| compound | system | theory | remark | log10 of the net turnover frequency in s⁻¹ at 150 °C, neglecting competing reactions | log10 of the net turnover frequency in s⁻¹ at 250 °C, neglecting competing reactions | log10 of the net turnover frequency in s⁻¹ at 350 °C, neglecting competing reactions |
|---|---|---|---|---|---|---|
| a-HfO2 slab with 6.7 surface OH per nm² | reaction O-H* + Hf(MeCp)2Me(OMe) → O-Hf(MeCp)2(OMe)* + CH4 (Hf(MeCp)2Me(OMe) = methoxo(methyl)bis(methylcyclopentadienyl)hafnium) at a full inhibitor layer of ethanol (bound by EtOH + OH* → C2H5O* + H2O; 5.9 per nm²), less one molecule per cell,, surface cell area 1.19 nm², p = 10 Pa | transition-state theory on optB88-vdW//r2SCAN+rVV10 | not checked against measurements; a spectator ligand has slipped on or left its metal; one patch of a glass that a learned potential made; with estimated vibrations | -19.8 | -16.9 | -14.9 |